PdTaNbS6, two-dimensional crystal, uniaxial ε = +1.5% along the shortest lattice translation by PBE => work function Φ 5.7 eV